When the reactant complex of the gas-phase ligand exchange WH3(O)Cl + BH3 → WH4(O) + BH2Cl (singlet) is calculated with ωB97X-V, the tungsten–boron interatomic distance for the additional bond joining the reactants is 2.21 angstrom, the Mayer bond order of the extra tungsten–boron bond connecting the two reactant fragments is 0.56, the tungsten–hydrogen interatomic distance for the additional bond joining the reactants is 2.18 angstrom, the Mayer bond order of the extra tungsten–hydrogen bond connecting the two reactant fragments is 0.18, the hydrogen–boron interatomic distance for the additional bond joining the reactants is 1.31 angstrom and the Mayer bond order of the extra hydrogen–boron bond connecting the two reactant fragments is 0.56.